Si3Ge (P-4m2) with Al on 6.25% of the Ge sites (7.5×10²⁰ cm⁻³) (ordered alloy, periodic array of neutral dopants, at the undoped r2SCAN lattice, no spin-orbit coupling) was studied in LAK on r²SCAN geometries (remark: not checked against measurements), where its Fermi level below the valence band edge (undoped host with as many holes in jellium) equals 0.278 eV. Within LAK on r²SCAN geometries, silicon (space group Fd-3m) substitutionally doped with boron to 3.9×10²⁰ atoms/cm³ (0.781 atomic percent) (neutral dopants on a regular lattice, r2SCAN cell of the dopant-free crystal, SOC off) (remark: not checked against measurements) is found to have a Fermi level below the valence band edge of 0.162 eV and a Fermi level below the conduction band edge of 1.287 eV. Within LAK on r²SCAN geometries, heavily thallium-doped silicon (Fd-3m, 3.12% of sites substituted, 1.5×10²¹ cm⁻³) (neutral dopants on a regular lattice, r2SCAN cell of the dopant-free crystal, SOC off) (remark: not checked against measurements) is found to have a Fermi level below the valence band edge (undoped host with as many holes in jellium) of 0.390 eV. Within DFT (r2SCAN), 3C-SiC (F-43m) with Al on 3.12% of the Si sites (1.5×10²¹ cm⁻³) (periodic array of neutral dopants, at the undoped r2SCAN lattice, no spin-orbit coupling) (remark: not checked against measurements) is found to have a Fermi level below the valence band edge (undoped host with as many holes in jellium) of 0.158 eV. Within HSE06 on r²SCAN geometries, In-doped Si3Ge (P-4m2, 2.08% of Si sites substituted, 7.5×10²⁰ cm⁻³) (ordered alloy, periodic array of neutral dopants, site beside 2 Si and 2 Ge, at the undoped r2SCAN lattice, site symmetry mm2, no spin-orbit coupling) (remark: not checked against measurements; another form is close in energy, and other methods may prefer it) is found to have a Fermi level below the valence band edge (undoped host with as many holes in jellium) of 0.295 eV. Ga-doped Si3Ge (P-4m2, 1.04% of Si sites substituted, 3.8×10²⁰ cm⁻³) (ordered alloy, periodic array of neutral dopants, site beside 2 Si and 2 Ge, at the undoped r2SCAN lattice, site symmetry mm2, no spin-orbit coupling) was studied in TASK on r²SCAN geometries (remark: not checked against measurements; another form is close in energy, and other methods may prefer it), where its Fermi level below the valence band edge (undoped host with as many holes in jellium) equals 0.209 eV. Within LAK on r²SCAN geometries, 4H-SiC (P63mc) with Al on 6.25% of the Si sites (3.0×10²¹ cm⁻³) (periodic array of neutral dopants, site beside 4 C (hexagonal), at the undoped r2SCAN lattice, site symmetry 3m, no spin-orbit coupling) (remark: not checked against measurements; another form is close in energy, and other methods may prefer it) is found to have a Fermi level below the valence band edge (undoped host with as many holes in rigid bands) of 0.338 eV and a density of states at the Fermi level (undoped host with as many holes in rigid bands) of 1.4e+22 per eV per cm³. Within HSE06 on r²SCAN geometries, germanium (space group Fd-3m) substitutionally doped with thallium to 6.8×10²⁰ atoms/cm³ (1.56 atomic percent) (regularly spaced neutral dopants, constrained to the pristine r2SCAN cell, no SO coupling, CBM assigned to the L point) (remark: not checked against measurements) is found to have a Fermi level below the valence band edge (undoped host with as many holes in rigid bands) of 0.322 eV and a density of states at the Fermi level (undoped host with as many holes in rigid bands) of 3.4e+21 per eV per cm³. Within TASK on r²SCAN geometries, hexagonal GaN (P63mc) with Mg substituting for 6.25% of the Ga atoms (2.7×10²¹ cm⁻³) (neutral dopants on a regular lattice, r2SCAN cell of the dopant-free crystal, SOC off) (remark: not checked against measurements) is found to have a Fermi level below the valence band edge (undoped host with as many holes in jellium) of 0.273 eV. Within DFT (r2SCAN), germanium (space group Fd-3m) substitutionally doped with boron to 6.8×10²⁰ atoms/cm³ (1.56 atomic percent) (regularly spaced neutral dopants, constrained to the pristine r2SCAN cell, no SO coupling, CBM assigned to the L point) (remark: not checked against measurements) is found to have a Fermi level below the valence band edge of 0.322 eV and a Fermi level below the conduction band edge of 0.743 eV. 2H-MoSe2 (P63/mmc) with Ta on 4.17% of the Mo sites (6.7×10²⁰ cm⁻³) (bulk layered crystal, periodic array of neutral dopants, at the undoped r2SCAN+rVV10 lattice, no spin-orbit coupling) was studied in r²SCAN on r²SCAN+rVV10 geometries (remark: not checked against measurements), where its Fermi level below the valence band edge (undoped host with as many holes in rigid bands) equals 0.287 eV and its density of states at the Fermi level (undoped host with as many holes in rigid bands) equals 3.8e+21 per eV per cm³. silicon-doped InAs (F-43m) with a dopant concentration of 6.6×10²⁰ atoms/cm³ (3.7% of the arsenic replaced) (neutral dopant repeated periodically, cell clamped at the dopant-free r2SCAN+rVV10 lattice, SO coupling ignored) was studied in LAK on r²SCAN geometries (remark: not checked against measurements), where its Fermi level below the valence band edge (undoped host with as many holes in jellium) equals 0.195 eV. 2H-WS2:Nb (P63/mmc, [Nb] = 3.7×10²⁰ cm⁻³, 2% of W sites) (periodically doped bulk layered solid, neutral dopants, cell held at the pristine r2SCAN+rVV10 size and shape, no spin-orbit interaction) was studied in r²SCAN on r²SCAN+rVV10 geometries (remark: not checked against measurements), where its Fermi level below the valence band edge (undoped host with as many holes in jellium) equals 0.268 eV. Within LAK on r²SCAN geometries, silicon (space group Fd-3m) substitutionally doped with boron to 2.3×10²⁰ atoms/cm³ (0.463 atomic percent) (neutral dopants on a regular lattice, r2SCAN cell of the dopant-free crystal, SOC off) (remark: not checked against measurements) is found to have a Fermi level below the valence band edge (undoped host with as many holes in jellium) of 0.117 eV. Within TASK on r²SCAN geometries, SiGe (F-43m) with In on 3.12% of the Si sites (7.3×10²⁰ cm⁻³) (ordered alloy, periodic array of neutral dopants, at the undoped r2SCAN lattice, no spin-orbit coupling) (remark: not checked against measurements) is found to have a Fermi level below the valence band edge (undoped host with as many holes in rigid bands) of 0.329 eV and a density of states at the Fermi level (undoped host with as many holes in rigid bands) of 3.6e+21 per eV per cm³. P63mc 4H-SiC with 1.56% substitution of Si by Ga (7.6×10²⁰ cm⁻³) (periodically repeated neutral dopants, h site coordinated by 4 C, r2SCAN lattice constants of the pristine host, site symmetry 3m, no SOC) was studied in HSE06 on r²SCAN geometries (remark: not checked against measurements; another form is close in energy, and other methods may prefer it), where its Fermi level below the valence band edge equals 0.125 eV and its Fermi level below the conduction band edge equals 3.173 eV. Within DFT (r2SCAN), crystalline SiGe (F-43m) containing 6.25 Al_Si impurities per hundred Si sites (1.5×10²¹ cm⁻³) (atomically ordered alloy, neutral dopants on a regular lattice, r2SCAN cell of the dopant-free crystal, SOC off) (remark: not checked against measurements) is found to have a Fermi level below the valence band edge (undoped host with as many holes in jellium) of 0.448 eV. 2H-MoS2 (P63/mmc) with Nb on 12.5% of the Mo sites (2.3×10²¹ cm⁻³) (bulk layered crystal, periodic array of neutral dopants, at the undoped r2SCAN+rVV10 lattice, no spin-orbit coupling) was studied in TASK on r²SCAN+rVV10 geometries (remark: not checked against measurements), where its Fermi level below the valence band edge (undoped host with as many holes in jellium) equals 0.735 eV. Within TASK on r²SCAN geometries, InAs (F-43m) with Cd on 3.12% of the In sites (5.6×10²⁰ cm⁻³) (periodic array of neutral dopants, at the undoped r2SCAN+rVV10 lattice, no spin-orbit coupling) (remark: not checked against measurements) is found to have a Fermi level below the valence band edge (undoped host with as many holes in rigid bands) of 0.188 eV and a density of states at the Fermi level (undoped host with as many holes in rigid bands) of 4.5e+21 per eV per cm³. 3C-SiC (F-43m) with Al on 0.926% of the Si sites (4.5×10²⁰ cm⁻³) (periodic array of neutral dopants, at the undoped r2SCAN lattice, no spin-orbit coupling) was studied in TASK on r²SCAN geometries (remark: not checked against measurements), where its Fermi level below the valence band edge (undoped host with as many holes in rigid bands) equals 0.068 eV and its density of states at the Fermi level (undoped host with as many holes in rigid bands) equals 9.1e+21 per eV per cm³. Within r²SCAN on r²SCAN+rVV10 geometries, 2H-MoSe2:P (P63/mmc, [P] = 5.0×10²⁰ cm⁻³, 1.56% of Se sites) (periodically doped bulk layered solid, neutral dopants, cell held at the pristine r2SCAN+rVV10 size and shape, no spin-orbit interaction) (remark: not checked against measurements; the sampled k-points may miss some valleys) is found to have a Fermi level below the valence band edge of 0.178 eV and a Fermi level below the conduction band edge of 1.115 eV. 3C-SiC (space group F-43m) doped with 1.8×10²¹ cm⁻³ Al occupying 3.7% of the Si sites (neutral dopants on a regular lattice, r2SCAN cell of the dopant-free crystal, SOC off) was studied in HSE06 on r²SCAN geometries (remark: not checked against measurements), where its Fermi level below the valence band edge equals 0.203 eV and its Fermi level below the conduction band edge equals 2.314 eV. Si (Fd-3m) with Al on 0.781% of the Si sites (3.9×10²⁰ cm⁻³) (periodic array of neutral dopants, at the undoped r2SCAN lattice, no spin-orbit coupling) was studied in DFT (r2SCAN) (remark: not checked against measurements), where its Fermi level below the valence band edge equals 0.158 eV and its Fermi level below the conduction band edge equals 0.883 eV. Within HSE06 on r²SCAN geometries, crystalline SiGe (F-43m) containing 6.25 Ga_Ge impurities per hundred Ge sites (1.5×10²¹ cm⁻³) (atomically ordered alloy, neutral dopants on a regular lattice, r2SCAN cell of the dopant-free crystal, SOC off) (remark: not checked against measurements) is found to have a Fermi level below the valence band edge (undoped host with as many holes in rigid bands) of 0.446 eV and a density of states at the Fermi level (undoped host with as many holes in rigid bands) of 5.4e+21 per eV per cm³. GaAs (F-43m) with Ge on 6.25% of the As sites (1.4×10²¹ cm⁻³) (periodic array of neutral dopants, at the undoped r2SCAN lattice, no spin-orbit coupling) was studied in HSE06 on r²SCAN geometries (remark: not checked against measurements), where its Fermi level below the valence band edge (undoped host with as many holes in jellium) equals 0.358 eV. Within LAK on r²SCAN geometries, SiGe (F-43m) with B on 3.12% of the Ge sites (7.3×10²⁰ cm⁻³) (ordered alloy, periodic array of neutral dopants, at the undoped r2SCAN lattice, no spin-orbit coupling) (remark: not checked against measurements) is found to have a Fermi level below the valence band edge (undoped host with as many holes in rigid bands) of 0.289 eV and a density of states at the Fermi level (undoped host with as many holes in rigid bands) of 4.1e+21 per eV per cm³. Within TASK on r²SCAN geometries, InAs (F-43m) with Cd on 3.7% of the In sites (6.6×10²⁰ cm⁻³) (periodic array of neutral dopants, at the undoped r2SCAN+rVV10 lattice, no spin-orbit coupling) (remark: not checked against measurements) is found to have a Fermi level below the valence band edge (undoped host with as many holes in jellium) of 0.209 eV. Within TASK on r²SCAN geometries, carbon-doped InAs (F-43m) with a dopant concentration of 2.8×10²⁰ atoms/cm³ (1.56% of the arsenic replaced) (neutral dopant repeated periodically, cell clamped at the dopant-free r2SCAN+rVV10 lattice, SO coupling ignored) (remark: not checked against measurements) is found to have a Fermi level below the valence band edge of 0.115 eV and a Fermi level below the conduction band edge of 0.733 eV. 2H-MoTe2:Ta (P63/mmc, [Ta] = 4.1×10²⁰ cm⁻³, 3.12% of Mo sites) (periodically doped bulk layered solid, neutral dopants, cell held at the pristine r2SCAN+rVV10 size and shape, no spin-orbit interaction) was studied in TASK on r²SCAN+rVV10 geometries (remark: not checked against measurements), where its Fermi level below the valence band edge (undoped host with as many holes in rigid bands) equals 0.113 eV and its density of states at the Fermi level (undoped host with as many holes in rigid bands) equals 6.8e+21 per eV per cm³. Ga-doped Si3Ge (P-4m2, 2.08% of Si sites substituted, 7.5×10²⁰ cm⁻³) (ordered alloy, periodic array of neutral dopants, site beside 2 Si and 2 Ge, at the undoped r2SCAN lattice, site symmetry mm2, no spin-orbit coupling) was studied in LAK on r²SCAN geometries (remark: not checked against measurements; another form is close in energy, and other methods may prefer it), where its Fermi level below the valence band edge (undoped host with as many holes in rigid bands) equals 0.279 eV and its density of states at the Fermi level (undoped host with as many holes in rigid bands) equals 4.5e+21 per eV per cm³. Within LAK on r²SCAN geometries, InP (F-43m) with C on 3.12% of the P sites (6.1×10²⁰ cm⁻³) (periodic array of neutral dopants, at the undoped r2SCAN+rVV10 lattice, no spin-orbit coupling) (remark: not checked against measurements) is found to have a Fermi level below the valence band edge (undoped host with as many holes in jellium) of 0.165 eV. 2H-MoS2 (P63/mmc) with Ta on 2% of the Mo sites (3.7×10²⁰ cm⁻³) (bulk layered crystal, periodic array of neutral dopants, at the undoped r2SCAN+rVV10 lattice, no spin-orbit coupling) was studied in TASK on r²SCAN+rVV10 geometries (remark: not checked against measurements), where its Fermi level below the valence band edge (undoped host with as many holes in jellium) equals 0.252 eV.